Calculated properties

monoclinic In4 S1 Se2 Te1 in Cm, two-dimensional crystal, 2 layers by PBE+D3(BJ) -> me* 0.17 m₀
hexagonal S6 Sn1 Ta3 in P63/mcm, neutral V_Sn, 40-atom cell, from the pure elements by PET-OMat-S (machine-learned potential) -> defect formation enthalpy ΔHf 0.5 eV
monoclinic Li2 Nb1 O6 Ta1 in C2/m by DFT (PBEsol) -> a-axis lattice constant 5.040 Å, b-axis lattice constant 9.596 Å, unit-cell parameter c 10.09 Å, calculated density 5.348 g/cm^3, nearest-neighbor distance averaged over all atoms 1.976 Å, β (conventional cell) 102.4 degrees
rhombohedral Hg1 Pb1 Te2 in R3m, two-dimensional crystal, 2 layers by HSE06@PBE (remark: doubtful) -> ionization energy 5.4 eV
SbSeI in Pnma, neutral I-on-Se antisite, 24-atom cell, from the pure elements by PET-OMat-S+D3(BJ) (machine-learned potential) -> defect formation enthalpy ΔHf 0.3 eV
KCu4S3 in P4/mmm, C substituting for S (4-fold site), 1 in 12 by DFT (PBEsol) -> D(E) averaged from about 0.4 eV below to about 0.4 eV above EF 0.438 states/eV per atom
monoclinic Ge3 Hf2 N8 Si1 in Cm by SevenNet-l3i5 (machine-learned potential) -> volume per atom 11 Å³ per atom
trigonal ordered GaAs0.5Sb0.5 in P3m1, (11-20) facet, 10.6 Å film by DFT (PBE) -> nearest-neighbor distance averaged over all atoms 2.523 Å, film thickness measured between the outermost atomic centers 9.235 Å, minimum nearest-neighbour distance 2.439 Å
spherocobaltite (cobalt carbonate), neutral C_i, 40-atom cell by DFT (PBE) -> cell spin magnetic moment 2.004 μ_B, largest local spin magnetic moment μ_spin 2.571 μ_B
cubic lithium iodide in Fm-3m by HSEsol -> computed Eg 5.3 eV [measured: band gap 6.1 eV (NaCl structure)]
monoclinic Nb1 O5 Ta1 in P21/m, neutral Nb_i, 28-atom cell by DFT (PBE) (remark: doubtful: the moment doesn't fit the electron count, so bands are partly filled on this k-mesh) -> cell spin magnetic moment 0.875 μ_B, largest local spin magnetic moment μ_spin 0.272 μ_B
monoclinic In2 Mg1 in C2/m by DFT-LDA -> computed Eg 0.0 eV
monoclinic yttrium chloride in C2/m by HSE06@PBE -> computed Eg 6.1 eV
orthorhombic Ge1 Si1 Ti1 in Fdd2, (100) facet, 4.9 Å film by PW91 -> D(E) averaged from about 0.2 eV below to about 0.2 eV above EF 0.514 states/eV per atom
barium chloride, (110)-oriented film, about 10 Å thick, with Ca for the outermost Ba by DFT (PBE) -> nearest-neighbor distance averaged over all atoms 2.877 Å, geometric thickness (center to center of the outermost atoms) 7.541 Å, minimum distance d_min from a substitution site to any atom in the rest of the slab 2.710 Å
hexagonal Al1 C2 Ga1 Ti4 in P-6m2 by DFT (PBEsol) -> a-axis lattice constant 3.041 Å, unit-cell parameter c 13.47 Å